DFT-r2SCAN run on ScRhIn (space group P-62m) finished: states at the Fermi level = 0.63 per eV per atom